A surface Cu atom (bonded to O, and to Cl of the adsorbate; 0.5 Å below the adsorbate-free surface's top heavy atom) beside reacted AlMe2Cl (split into CH3AlCl (on Cu and O) and CH3O (with O from the slab, with no bond to the surface)) on clean Cu2O(111) slab (adsorbate coverage of 0.81 per nm²) was studied in r²SCAN ΔSCF on r²SCAN+rVV10 geometries (remark: its lab check passed, but had no case like this; another termination may be more stable; the surface is metastable, as it has a lower form; other products may be lower; less sure for a transition metal in a compound), where its core-level Cu 2p3/2 binding-energy shift (relative to the substrate's own line) equals 0.51 eV, its initial-state part of the Cu 2p3/2 shift (relative to the substrate's own line) equals 0.11 eV and its final-state (screening) part of the Cu 2p3/2 shift (relative to the substrate's own line) equals 0.40 eV.